formula & symmetry & functional & absolute local spin moment on Pu including SOC [μ_B] & total spin magnetization with SOC [μB per formula unit] \\
\hline
lithium calcium plutonium fluoride (Li2CaPuF8) & I-4, no. 82 & r²SCAN+U & 3.41 & 3.85 \\